Q: What does r2SCAN+SOC give for a (001)-oriented slab of Pt<sub>2</sub>Cu (~11 Å thick, outermost Pt replaced by Ni)?
A: The DOS near E<sub>F</sub> (about ±0.2 eV) is 1.056 states/eV per atom, the max. atomic spin moment m<sub>s</sub> is 0.944 Bohr magnetons and the largest orbital moment magnitude on any atom is 0.082 Bohr magnetons.